v2-sregTM run on Pt3Ir2Co5 (P3m1) finished: magnetic moment = 1.05 Bohr magnetons per atom
HSEsol run on AgFeSnSe4 (Imma), +2% biaxial strain in the (001) plane finished: largest local spin magnetic moment μ_spin = 1.388 Bohr magnetons